Computed values

compound & system & functional & remark & share of the named motion in the band [%] \\
\hline
β-Si3N4(0001) with 6.0 NH2 and 6.0 NH per nm² & band of the scissor of CH2 bonded to C and Ru (mixed with the antisymmetric deformation of CH3 bonded to C; 2 modes per cell) at the reacting site after the step Ru(dmbd)(CO)3 → Ru(dmbd)(CO)2* + CO (dmbd = 2,3-dimethylbutadiene), 1.5 nm² cell & r²SCAN+rVV10 & the product may have lower forms & 62 \\
hydroxylated (0001) surface of α-Al2O3 at a bridging OH coverage of 15.3 nm⁻² & band of the bend of OH bonded to two Al (the 2nd highest in wavenumber of 3 such; one mode per cell) at the reacting site after the step O-H* + SiPh(OMe)3 → O-SiPh(OMe)2* + MeOH, 1.4 nm² supercell & r²SCAN+rVV10 & the product may have lower forms & 79 \\
Si(100)-(2×1)-H phase with all dimers doubly occupied as H–Si–Si–H & band of the rock of CH3 bonded to N (mixed with the antisymmetric deformation of CH3 bonded to N; the highest in wavenumber of 3 such; one mode per cell) at the reacting site after the step Si-H* + Mo(NtBu)2(NMe2)2 → Si-Mo(NtBu)2(NMe2)* + HNMe2, 1.2 nm² supercell & r²SCAN+rVV10 & the product may have lower forms & 63 \\
α-cristobalite SiO2(101) with 4.9 single silanols per nm² & band of the bend of OH bonded to Si (mixed with the Si-O stretch of O bonded to Mo and Si; 2 modes per cell) at the reacting site before the step O-Mo(NMe2)3* → O-MoH(NMe2)2* + MeN=CH2 (earlier: Mo(NMe2)4 binds at O-H and loses NMe2 as HNMe2), 1.6 nm² cell & r²SCAN+rVV10 & - & 42 \\
bare (111)-oriented Ir & band of the rock of CH2 bonded to C and Ir (mixed with the rock of CH3 bonded to C; one mode per cell) at the reacting site after the step ZnEt2 → ZnEt* + Et*, 1.0 nm² supercell & r²SCAN+rVV10 & noisy force constants; the product may have lower forms & 74 \\
bare (110)-oriented Mo & band of the in-plane vibration of H bonded to three Mo (mixed with the up-and-down vibration of H bonded to three Mo; the lower in wavenumber of 2 such; one mode per cell) at the reacting site after the step AlHMe2 → AlMe2* + H*, 1.1 nm² supercell & r²SCAN+rVV10 & the product may have lower forms & 63 \\
clean GaN(10-10) & band of the skeletal bend at N bonded to two C and two Ga (mixed with the skeletal bend at Ga bonded to four N; the lower in wavenumber of 2 such; one mode per cell) at the reacting site after the step Hf(NMe2)4 → Hf(NMe2)3* + NMe2*, 1.0 nm² supercell & r²SCAN+rVV10 & the product may have lower forms & 40 \\